According to PET-OMAD-S (machine-learned potential), Sn3PbGe2Si2 [Fmm2] has a volume of 28.2 A^3/atom.
According to PET-OMat-S (machine-learned potential), FeCo2Pd2 [C2/m] has a volume of 13.0 A^3/atom.